DFT results

derived from displacements and Berry phases for the dielectric response (r2SCAN+U) run on VThO3 (Pnma) finished: mean polar phonon frequency = 161 cm^-1
derived from displacements and Berry phases for the dielectric response (r2SCAN) run on Mn2MgCaO4 (R-3m) finished: mean polar phonon frequency = 226 cm^-1
derived from displacements and Berry phases for the dielectric response (r2SCAN+U) run on TiV2O6 (P21) finished: mean polar phonon frequency = 161 cm^-1
derived from displacements and Berry phases for the dielectric response (r2SCAN+U) run on FeV3O8 (P1) finished: mean polar phonon frequency = 228 cm^-1
derived from displacements and Berry phases for the dielectric response (r2SCAN+U) run on YFeO3 (R3c) finished: mean polar phonon frequency = 279 cm^-1
derived from displacements and Berry phases for the dielectric response (r2SCAN) run on NbGd3O7 (Ama2) finished: mean polar phonon frequency = 118 cm^-1